Q: What does optB88-vdW//rev-vdW-DF2 give for the dissociation of adsorbed MoO$_2$F$_2$ into adsorbed MoO$_2$F and F on B-precovered Mo(110) (23.2 B atoms per nm²) (slab area 1.12 × 10⁻¹⁴ cm² per cell) (remark: the same calculation in rev-vdW-DF2 missed its lab check on clean surfaces' barriers)?
A: The forward activation barrier from the adsorbed reactant is 0.27 eV and the E$_{TS}$ relative to the gas-phase reactant is -0.22 eV.